a 3-atom Sb cluster on bare β-Si3N4(0001) (lowest heaped or upright form) was studied in r2SCAN+rVV10 (remark: the surface is metastable, as it has a lower form), where its minimum Sb-Sb interatomic distance in the cluster equals 2.79 angstrom, its shortest adsorbate–N(surface) distance equals 2.07 angstrom, its total Bader charge of the cluster equals 0.69 e, its total Hirshfeld spin moment of the cluster equals 0.9 μB and its cluster–support adhesion energy, E_adh (gas-phase cluster fixed in the adsorbed geometry as reference, positive for binding) equals 3.87 eV. a 5-atom Sb cluster on bare ZrN(100) (lowest heaped or upright form) was studied in r2SCAN+rVV10 (remark: the program warned about an electronic state), where its minimum Sb-Sb interatomic distance in the cluster equals 2.96 angstrom, its shortest adsorbate–N(surface) distance equals 2.89 angstrom, its total Bader charge of the cluster equals -1.88 e, its total Hirshfeld spin moment of the cluster equals 0.0 μB and its cluster–support adhesion energy, E_adh (gas-phase cluster fixed in the adsorbed geometry as reference, positive for binding) equals 7.35 eV. Sb_2 on bare Si(100)-p(2×2) with tilted (buckled) dimers (lowest flat-lying form) was studied in r2SCAN+rVV10, where its minimum Sb-Sb interatomic distance in the cluster equals 2.88 angstrom, its shortest adsorbate–Si(surface) distance equals 2.62 angstrom, its total Bader charge of the cluster equals 0.03 e, its total Hirshfeld spin moment of the cluster equals 0.0 μB and its cluster–support adhesion energy, E_adh (gas-phase cluster fixed in the adsorbed geometry as reference, positive for binding) equals 5.32 eV.